Crystal, Method, d_min (film–substrate) [Å], Dipole potential step across the interface [eV]
tetragonal TiAl (110)/zircon-type ZrSiO4 (100) junction, r2SCAN+rVV10, 1.85, 0.173
P63/mmc Zr(0001) on F-43m ZnSe(110), r2SCAN+rVV10, 2.69, 0.351
cubic ScPt (110)/half-Heusler YPtSb (110) junction, r2SCAN+rVV10, 2.70, -0.0624
Fm-3m YP(100) on P-3m1 TiS2(0001), r2SCAN+rVV10, 2.98, -1.83
fcc Au (100)/orthorhombic PbZrO3 (001) junction, r2SCAN+rVV10, 2.28, 1.30
Fm-3m ScSb(100) on P63/mmc CuAlO2(10-10), r2SCAN+rVV10, 2.24, 0.679
MoSi2-type TaNi2 (110)/cubic MgSe (100) junction, r2SCAN+rVV10, 2.57, 1.60
δ-NbN (100)/wurtzite-stannite Cu2MgSiSe4 (010) junction, r2SCAN+rVV10, 1.90, -1.04
L10 MnPt (110)/cubic Na2Se (111) junction, r2SCAN+rVV10, 2.76, 2.22
"B2 HoMg (110)/orthorhombic AlGaN2 (100) [wurtzite (11-20)] junction, coincidence cell 2", r2SCAN+rVV10, 2.22, -0.693
trigonal Ni2In3 (01-11)/cubic InSb (100) junction, r2SCAN+rVV10, 2.54, 0.0620
Pmmn RuB2(110) on Pnma SrY2O4(001), r2SCAN+rVV10, 1.42, 2.29